At the r²SCAN level, monoclinic (P21/c) ZrO2 with La on 6.25% of the cation sites and F on 3.12% of the anion sites (stress-free, one quasi-random Zr30La2O62F2 cell) (remark: not checked against measurements) shows an average ion-clamped dielectric constant ε<sub>∞</sub> of 4.76.
According to r²SCAN, P21/c HfO<sub>2</sub> co-doped with 6.25% La and 3.12% Ce on the cation sublattice, charge-compensated by vacancies on 1.56% of O sites (relaxed lattice parameters and positions (zero stress), one Hf<sub>29</sub>La<sub>2</sub>CeO<sub>63</sub> SQS, no configurational averaging) (remark: not checked against measurements) has an average ion-clamped dielectric constant ε<sub>∞</sub> of 4.62.
According to r²SCAN+rVV10, monoclinic (P21/c) HfO2 with Gd on 6.25% of the cation sites, Si on 3.12% of the cation sites and compensating vacancies on 1.56% of the O sites (stress-free, one quasi-random Hf29Gd2SiO63 cell) (remark: not checked against measurements) has an average ion-clamped dielectric constant ε<sub>∞</sub> of 4.47.
According to r²SCAN, the P21/c monoclinic phase of Hf<sub>0.5</sub>Zr<sub>0.5</sub>O<sub>2</sub> with La dopants on 6.25% of cation sites and Ta co-dopants on 6.25% (relaxed lattice parameters and positions (zero stress), one Hf<sub>14</sub>Zr<sub>14</sub>La<sub>2</sub>Ta<sub>2</sub>O<sub>64</sub> SQS, no configurational averaging) (remark: not checked against measurements) has an average ion-clamped dielectric constant ε<sub>∞</sub> of 4.73.
At the r²SCAN+rVV10 level, Sc-doped, O-deficient tetragonal HfO<sub>2</sub> (P42/nmc) with Sc on 12.5% of cation sites and compensating vacancies on 3.12% of O sites (relaxed lattice parameters and positions (zero stress), one Hf<sub>28</sub>Sc<sub>4</sub>O<sub>62</sub> SQS, no configurational averaging) (remark: not checked against measurements; the tetragonal cell is distorted, and is tetragonal only on average) shows an average ion-clamped dielectric constant ε<sub>∞</sub> of 4.69.
At the LDA level, monoclinic (P21/c) ZrO2 with Be on 9.38% of the cation sites and compensating vacancies on 4.69% of the O sites (stress-free, one quasi-random Zr29Be3O61 cell) (remark: not checked against measurements) shows an average ion-clamped dielectric constant ε<sub>∞</sub> of 4.99.
At the GGA-PBEsol level, In-doped, O-deficient tetragonal ZrO<sub>2</sub> (P42/nmc) with In on 6.25% of cation sites and compensating vacancies on 1.56% of O sites (film constrained in plane to the (001) net of the polar phase, biaxially strained by 0%, own lowest-energy orientation, alloy modeled by one Zr<sub>30</sub>In<sub>2</sub>O<sub>63</sub> SQS) (remark: not checked against measurements) shows an average ion-clamped dielectric constant ε<sub>∞</sub> of 5.50.
According to LDA, tetragonal (P42/nmc) Hf0.5Zr0.5O2 with Sr on 3.12% of the cation sites and compensating vacancies on 1.56% of the O sites (clamped to the polar phase's (001) plane at 0% biaxial strain, in its own lowest orientation, one quasi-random Zr16Hf15SrO63 cell) (remark: not checked against measurements; the tetragonal cell is distorted, and is tetragonal only on average) has an average ion-clamped dielectric constant ε<sub>∞</sub> of 5.27.
At the r²SCAN level, Lu-doped, O-deficient tetragonal HfO<sub>2</sub> (P42/nmc) with Lu on 12.5% of cation sites and compensating vacancies on 3.12% of O sites (relaxed lattice parameters and positions (zero stress), one Hf<sub>28</sub>Lu<sub>4</sub>O<sub>62</sub> SQS, no configurational averaging) (remark: not checked against measurements; the tetragonal cell is distorted, and is tetragonal only on average) shows an average ion-clamped dielectric constant ε<sub>∞</sub> of 4.61.
At the r²SCAN+rVV10 level, monoclinic (P21/c) Hf0.5Zr0.5O2 with Se on 3.12% of the anion sites (relaxed lattice parameters and positions (zero stress), one Hf<sub>16</sub>Zr<sub>16</sub>O<sub>62</sub>Se<sub>2</sub> SQS, no configurational averaging) (remark: not checked against measurements) shows an average ion-clamped dielectric constant ε<sub>∞</sub> of 5.08.
According to LDA, tetragonal (P42/nmc) ZrO2 with Ge on 25% of the cation sites (stress-free, one quasi-random Zr24Ge8O64 cell) (remark: not checked against measurements; the tetragonal cell is distorted, and is tetragonal only on average) has an average ion-clamped dielectric constant ε<sub>∞</sub> of 5.27.
At the HSE06 level, vacancy-compensated Mn-doped Hf<sub>0.5</sub>Zr<sub>0.5</sub>O<sub>2</sub> (monoclinic, P21/c) with 3.12% Mn on cation sites and 1.56% vacancies on O sites (relaxed lattice parameters and positions (zero stress), one Zr<sub>16</sub>Hf<sub>15</sub>MnO<sub>63</sub> SQS, no configurational averaging) (remark: not checked against measurements) shows an average ion-clamped dielectric constant ε<sub>∞</sub> of 4.36.
According to r²SCAN+rVV10, P21/c HfO<sub>2</sub> co-doped with 12.5% La and 6.25% Ge on the cation sublattice, charge-compensated by vacancies on 3.12% of O sites (relaxed lattice parameters and positions (zero stress), one Hf<sub>26</sub>La<sub>4</sub>Ge<sub>2</sub>O<sub>62</sub> SQS, no configurational averaging) (remark: not checked against measurements; the monoclinic phase is strongly distorted) has an average ion-clamped dielectric constant ε<sub>∞</sub> of 4.52.
At the HSE06 level, Mn-substituted polar orthorhombic ZrO<sub>2</sub> with Mn on 3.12% of cation sites and 1.56% of the O sites vacant to compensate it (relaxed lattice parameters and positions (zero stress), one Zr<sub>31</sub>MnO<sub>63</sub> SQS, no configurational averaging) (remark: not checked against measurements) shows an average ion-clamped dielectric constant ε<sub>∞</sub> of 4.65.
According to r²SCAN+rVV10, HfO<sub>2</sub> (T phase, P42/nmc symmetry) (ε<sub>xx</sub> = ε<sub>yy</sub> = -2% referred to the polar phase's (001) plane, this phase's own lowest-energy orientation) (remark: not checked against measurements) has an average ion-clamped dielectric constant ε<sub>∞</sub> of 4.77.
At the r²SCAN level, vacancy-compensated Sc-doped Hf<sub>0.75</sub>Zr<sub>0.25</sub>O<sub>2</sub> (monoclinic, P21/c) with 6.25% Sc on cation sites and 1.56% vacancies on O sites (relaxed lattice parameters and positions (zero stress), one Hf<sub>23</sub>Zr<sub>7</sub>Sc<sub>2</sub>O<sub>63</sub> SQS, no configurational averaging) (remark: not checked against measurements) shows an average ion-clamped dielectric constant ε<sub>∞</sub> of 4.58.
According to LDA, tellurium-doped Hf<sub>0.5</sub>Zr<sub>0.5</sub>O<sub>2</sub>, monoclinic P21/c polymorph, 6.25% cation-site doping (relaxed lattice parameters and positions (zero stress), one Hf<sub>15</sub>Zr<sub>15</sub>Te<sub>2</sub>O<sub>64</sub> SQS, no configurational averaging) (remark: not checked against measurements) has an average ion-clamped dielectric constant ε<sub>∞</sub> of 5.29.
According to GGA-PBEsol, HfO<sub>2</sub> in the tetragonal P42/nmc structure with Sc replacing 3.12% of the cations and H replacing 1.56% of the anions (relaxed lattice parameters and positions (zero stress), one Hf<sub>31</sub>ScO<sub>63</sub>H SQS, no configurational averaging) (remark: not checked against measurements) has an average ion-clamped dielectric constant ε<sub>∞</sub> of 5.20.
According to r²SCAN+rVV10, Hf<sub>0.5</sub>Zr<sub>0.5</sub>O<sub>2</sub> in the tetragonal P42/nmc phase with 6.25% tin substitution on the cation sublattice (film constrained in plane to the (001) net of the polar phase, biaxially strained by -2%, own lowest-energy orientation, alloy modeled by one Hf<sub>15</sub>Zr<sub>15</sub>Sn<sub>2</sub>O<sub>64</sub> SQS) (remark: not checked against measurements; the tetragonal cell is distorted, and is tetragonal only on average) has an average ion-clamped dielectric constant ε<sub>∞</sub> of 4.86.
According to GGA-PBEsol, the tetragonal P42/nmc phase of HfO<sub>2</sub> with Sn on 6.25% of the cation sublattice and charge-uncompensated vacancies on 3.12% of the O sublattice (relaxed lattice parameters and positions (zero stress), one Hf<sub>30</sub>Sn<sub>2</sub>O<sub>62</sub> SQS, no configurational averaging) (remark: not checked against measurements; the tetragonal cell is distorted, and is tetragonal only on average; the cell is held, and may deform if free) has an average ion-clamped dielectric constant ε<sub>∞</sub> of 5.34.
At the GGA-PBEsol level, Hf<sub>0.5</sub>Zr<sub>0.5</sub>O<sub>2</sub> in the tetragonal P42/nmc phase with 12.5% cerium substitution on the cation sublattice (relaxed lattice parameters and positions (zero stress), one Hf<sub>14</sub>Zr<sub>14</sub>Ce<sub>4</sub>O<sub>64</sub> SQS, no configurational averaging) (remark: not checked against measurements) shows an average ion-clamped dielectric constant ε<sub>∞</sub> of 5.74.
According to r²SCAN+rVV10, Ga-doped, O-deficient tetragonal Hf<sub>0.5</sub>Zr<sub>0.5</sub>O<sub>2</sub> (P42/nmc) with Ga on 6.25% of cation sites and compensating vacancies on 1.56% of O sites (film constrained in plane to the (001) net of the polar phase, biaxially strained by -1%, own lowest-energy orientation, alloy modeled by one Hf<sub>15</sub>Zr<sub>15</sub>Ga<sub>2</sub>O<sub>63</sub> SQS) (remark: not checked against measurements) has an average ion-clamped dielectric constant ε<sub>∞</sub> of 4.86.
At the HSE06 level, tetragonal (P42/nmc) Hf<sub>0.5</sub>Zr<sub>0.5</sub>O<sub>2</sub> co-doped with La on 12.5% and Si on 6.25% of the cation sites, with compensating vacancies on 3.12% of the O sites (relaxed lattice parameters and positions (zero stress), one Hf<sub>13</sub>Zr<sub>13</sub>La<sub>4</sub>Si<sub>2</sub>O<sub>62</sub> SQS, no configurational averaging) (remark: not checked against measurements; the tetragonal cell is distorted, and is tetragonal only on average) shows an average ion-clamped dielectric constant ε<sub>∞</sub> of 4.35.
According to LDA, ZrO<sub>2</sub>:(In,Nb) in the polar Pca2₁ phase, on 3.12% and 3.12% of cation sites respectively (relaxed lattice parameters and positions (zero stress), one Zr<sub>30</sub>InNbO<sub>64</sub> SQS, no configurational averaging) (remark: not checked against measurements) has an average ion-clamped dielectric constant ε<sub>∞</sub> of 5.54.